crystal, system, method, remark, N 1s core-level shift from the substrate line (final-state part only) [eV]
"AlN(0001), with NH2 on three in four of the top Al atoms and NH3 on the rest", "surface N atom (bonded to 3 H and Al; donating 2 H bonds to F, donating 2 H bonds to N; level with the adsorbate-free surface's top heavy atom) beside reacted hexafluorobutadiene (split into C4HF5 (with H from the slab, on N) and F (with no bond to the surface)), coverage 1.00 per nm²", r2SCAN ΔSCF on r2SCAN+rVV10 geometries, "its lab check passed, but had no case like this; the slab has an unscreened polarization field; other products may be lower", 1.18